When Cu2 Mg1 O3 (space group Cmmm, no. 65) is calculated with DFT (r2SCAN) (remark: doubtful: it includes the strain energy of another functional's geometry), the heat of formation is -1.26 eV/atom.
When Ag1 C2 Rb1 (space group P4/mmm, no. 123) is calculated with rSCAN, the heat of formation is 0.29 eV/atom.
We ran hybrid DFT (HSE06) on C4 Si1 Ti3 (space group P-6m2, no. 187) (remark: doubtful: it includes the strain energy of another functional's geometry) and found that its heat of formation is 0.21 eV/atom.
When C1 Sn1 (space group R3m, no. 160) is calculated with SG4, the heat of formation is 0.74 eV/atom.
We ran rev-vdW-DF2 on Ag4 F2 Se1 (space group I4/mmm, no. 139) and found that its heat of formation is -0.49 eV/atom.
When Ga2 Ru1 Ti6 (space group P-62m, no. 189) is calculated with MACE-MPA-0 (machine-learned potential), the heat of formation is -0.38 eV/atom.
We ran MACE-MPA-0 (machine-learned potential) on Ir1 O6 Ru2 (space group P-3m1, no. 164) and found that its heat of formation is -0.76 eV/atom.
When Fe1 Ir2 Pd1 Ti2 Tl2 (space group P-4m2, no. 115) is calculated with PET-OMat-S (machine-learned potential), the heat of formation is -0.16 eV/atom.
When Co1 Fe1 Zr1 (space group Imma, no. 74) is calculated with GAM (remark: doubtful: it includes the strain energy of another functional's geometry), the heat of formation is -0.14 eV/atom.
We ran DFT (LDA) on BaTlO3 (space group Pm-3m) and found that its heat of formation is -1.69 eV/atom.
We ran RPA@r2SCAN on In1 Sc2 Te1 (space group R3m, no. 160) and found that its heat of formation is -0.67 eV/atom.
We ran DFT-PBEsol on Cu4 Ga3 Sn3 (space group P3m1, no. 156) and found that its heat of formation is -0.06 eV/atom.